First-principles data

crystal	symmetry	case	theory	result
Ni2InSb	P21	at 16 GPa	DFT-LDA	DOS near EF (about ±0.2 eV) 0.382 states/eV per atom
tetragonal FeCoPt2	P4/mmm, #123	-	GGA-PBEsol	DOS near EF (about ±0.2 eV) 0.937 states/eV per atom; Fermi-surface average of vF 3.576 10⁵ m/s; spin polarisation near the Fermi level -56.54 %; maximum site-projected spin moment 2.899 μB; energy per atom referenced to the Cmmm structure 3.47 meV/atom
orthorhombic Ru7Rh	Amm2, #38	+2.4% [001]/[100] shear strain	r2SCAN meta-GGA	DOS near EF (about ±0.2 eV) 0.823 states/eV per atom; strain-induced change in total energy 4.548 meV/atom; shear stress component 4.519 GPa
alpha-magnesium metal	-	(11-20) biaxial strain, ε = -2.4%	GGA-PBE	DOS near EF (about ±0.2 eV) 0.383 states/eV per atom